- gaseous SiFBr3, name: tribromofluorosilane: ωB97X-D3(BJ) vibrational zero-point energy 0.196 eV, lowest harmonic vibrational frequency 104 cm⁻¹, max. harmonic vib. freq. 930 cm⁻¹
- α-quartz GeO2 [P3121], Ru on Ge's site: HSE06 no-phonon line energy for electron trapping by the defect in charge state +1 3.06 eV, reorganization energy for electron capture by the q = +1 defect 0.99 eV, ⟨ħω⟩ (e⁻ capture, initial q = +1) 93 meV, lower bound on the electron–phonon coupling strength (Huang–Rhys S) for electron capture at defect charge +1 10.7, classical barrier for electron capture by multiphonon emission at a center of charge +1 1.08 eV, PL peak position for radiative electron capture by the +1 charge state 2.07 eV
- few-layer WS2 (N = 4) stacked as AbA–BaB–AcA–CaC, sites labeled bottom to top, uppercase for anions and lowercase for cations: optB86b-vdW (remark: not checked against measurements) change in average atomic-site electrostatic potential from layer 1 to layer 2 (numbered from the bottom up) 7.4 mV, change in average atomic-site electrostatic potential from layer 2 to layer 3 (numbered from the bottom up) -57.4 mV, change in average atomic-site electrostatic potential from layer 3 to layer 4 (numbered from the bottom up) -7.9 mV
- zincblende Ge0.5Si0.5, point defect Al_Si, ordered structure, -1 charge state, electron-phonon scattering neglected: HSE06 (partly with r2SCAN force constants) + T-matrix and Boltzmann transport (remark: the same calculation in r2SCAN missed its lab check on dopants that give free carriers; the change in the bonds probably reaches beyond the atoms calculated; the real, disordered material conducts heat much less well) lattice contribution to the thermal conductivity at 300 K with 1 × 10¹⁷ defects per cm³ 133 W/m·K, k_L (300 K, defect conc. 1e18 cm⁻³) 132 W/m·K, lattice thermal conductivity at 300 K for a defect concentration of 1 × 10¹⁹ cm⁻³ 127 W/m·K, lattice thermal conductivity at 300 K for a defect concentration of 1 × 10²⁰ cm⁻³ 99.2 W/m·K, phononic thermal conductivity at 300 K with 1 × 10²¹ defects per cubic centimetre 49.5 W/m·K
- Al(N(CH3)2)2 adsorbed on Al/Co-terminated CoAl(110): RPBE//rev-vdW-DF2 (remark: the same calculation in rev-vdW-DF2 missed its lab check) ΔE_form (ref. Al(s), CH4(g), NH3(g), H2(g)) 3.34 eV
- hole-induced peroxide defect (self-trapped holes, net charge +2) in amorphous In-Ga-Zn oxide of atomic ratio In:Ga:Zn = 5:1:6, localized within a few Å of a VBM O site, initial d(O–Zn) = 1.87, 1.87, 1.93 Å, E_F = E_CBM, vs. the pristine film: DD-PBE0 (remark: a learned potential made the glass; not checked against measurements, and a related check on crystals missed; one site in one model) defect formation energy, q = +2 3.51 eV
- aqueous-phase reaction between HF and GeH2(OH)(SiH3) forming GeH2F(OH) and SiH4, in pure water, 1 M undissociated molecules, continuum solvation only: PBE0-D3(BJ)/SMD//B3LYP-D4 (remark: checked against only a few measurements; the continuum hydrates HF too weakly) reaction Gibbs energy Δ_rG at 25 °C -51.2 kJ/mol
- amorphous In-Ga-Zn-O (In:Ga:Zn = 2:1:2), O atom (bonded to 1 In, 1 Ga and 1 Zn; 3.10 Å from the defect) at an O vacancy (charge 0; the missing O was bonded to 1 In, 1 Ga and 2 Zn; nearest metals Zn at 1.5 Å, Ga at 1.7 Å, In at 1.9 Å, Zn at 2.6 Å and Zn at 3.6 Å): HSE06 on r2SCAN geometries (remark: such values missed their lab check; a learned potential made the glass) oxygen-17 quadrupolar coupling C_Q 4.01 MHz
- interstitial H in amorphous Ga-Zn oxide (Ga:Zn = 5:1), 174-atom sample no. 5: HSE06 (relaxed in HSE06) + transition-state theory with r2SCAN prefactors (remark: a learned potential made the glass; the activation energy is too high, to judge by measurements) Arrhenius E_a of defect diffusivity D, charge +1, 100–400 °C 1.13 eV, lg(D_0 / cm² s⁻¹), charge state +1, Arrhenius fit over 100–400 °C -2.0
- the aqueous cleavage of the Sn-N bond of Sn(OH)3-NHSn(OH)3 (a cluster model of the oxidised surface of a nitride of Sn) by acid hydrolysis with H3O⁺, 3 further explicit waters, etchant at 1 mol/L, hydrolysis: LC-ωPBE-D3(BJ)/SMD//B3LYP-D4 (remark: this method missed its lab check; rough, as its top isn't a saddle; the metal has fewer neighbors than in many solids, so may react far more easily than its film; the metal may hold too few waters; ωB97M-V's barriers on metals are below measured ones; forms with a further bridge, which can be much lower, were left out) overall free-energy barrier ΔG‡ (25 °C, largest climb from the reactants or any earlier minimum) 54.6 kJ/mol, decadic logarithm of the Eyring–Polanyi rate per bond in s⁻¹ at 25 °C with etchant at 1 mol dm⁻³ 3.2
- amorphous indium gallium oxide with an atomic In:Ga ratio of 1:2, O atom (neighbours Ga at 1.92 Å (which has 5 O), In at 2.12 Å (6 O), In at 2.12 Å (4 O); 4.43 Å from the defect) at an O vacancy holding one H (charge 0; as H on metal; the missing O was bonded to 1 In and 2 Ga; nearest metals Ga at 1.6 Å, Ga at 1.7 Å, In at 2.9 Å, Ga at 3.1 Å and Ga at 3.2 Å): r2SCAN (remark: a learned potential made the glass; this form is never the stable one in HSE06) s-orbital spin population in the atom's PAW sphere 0.005 electrons, p-orbital spin population in the atom's PAW sphere 0.056 electrons
- reaction Ti(N(CH3)2)2* → Ti(N(CH3)2)* + N(CH3)2* on Si/Ti-terminated Ti5Si3(0001): rev-vdW-DF2 (remark: this method missed its lab check; the program warned about an electronic state) forward activation barrier from the adsorbed reactant 0.64 eV